Calculated properties

Formula  Symmetry  Theory  Bulk modulus [GPa]
BeZnS2  P3m1  SevenNet-0 (machine-learned potential)  76